compound, system, theory, remark, "energy to release H to an interstitial site 6.9 Å into amorphous InGaZn4O7, Fermi level at the VBM of amorphous InGaZn4O7 [eV]", "binding energy (positive if bound) relative to interstitial H 6.9 Å into the amorphous InGaZn4O7, Fermi level at mid-gap of amorphous InGaZn4O7 [eV]", "Eb(H) referenced to H interstitial 6.9 Å inside a-InGaZn4O7, bound > 0, EF = EC of a-InGaZn4O7 [eV]"
near-interface Si_Zn plus H in an a-Al2O3/a-InGaZn4O7 stack, "2.6 Å deep in a-InGaZn4O7, measured from interface 1", r2SCAN, one site in one model; includes a wider rearrangement of the stack; not checked against measurements, -0.62, -0.62, -0.62